crystal, space group, functional, DOS within ~0.4 eV of EF [states/eV per atom], spin polarisation near the Fermi level [%], highest spin moment of any atom [μB]
PuNi₅, P6/mmm, LDA, 1.934, 68.18, 4.318